Nb2Ni3Co in R-3m
functional: PBEsol
mean atomic volume: 12 Å³/atom

Mg2SnTe4 in I-42m
functional: BLYP+D3(BJ)
formation enthalpy: -0.5 eV per atom

Ag4Cl2IBr in Ama2
functional: HSE06
theoretical energy band gap: 2.3 eV

W2Hf2C3 in C2/m
functional: mBEEF
theoretical energy band gap: 0.0 eV

chalcopyrite ZnSiAs2 in I-42d
functional: PBEsol
mean atomic volume: 21 Å³/atom

PbSn4S5 in R-3m, +2.4% [0001] uniaxial strain
functional: PBEsol
theoretical energy band gap: 0.0 eV

Ru9Pt in P-6m2
functional: PET-MAD-S 1.6 (machine-learned potential)
mean atomic volume: 14 Å³/atom

TiMo3S2Te6 in P3m1
functional: rev-vdW-DF2
mean density of states in a window of roughly ±0.4 eV centred on E_F: 0.362 states/eV per atom